Calculated properties

Rb2PbO3 (space group Cmcm) by SevenNet-0 (machine-learned potential) -> formation energy -1.25 eV/atom
Sc2YN3 (space group Immm, #71) by SCAN (remark: doubtful: it includes the strain energy of another functional's geometry) -> formation energy -2.11 eV/atom
NiGeSe2 (space group P4mm, #99) by r2SCAN+rVV10 (remark: doubtful: it includes the strain energy of another functional's geometry) -> formation energy 0.04 eV/atom
B4N3P (space group Amm2, #38) by LDA+SOC (remark: doubtful: it includes the strain energy of another functional's geometry) -> formation energy -0.68 eV/atom